1. SrTeH₂F₄ (#2): SevenNet-0 (machine-learned potential) (remark: doubtful: the cell and its end members may not have kept one structure) mixing energy relative to SrTeF₆ and SrTeH₆ in the C2/m structure -73.44 meV atom⁻¹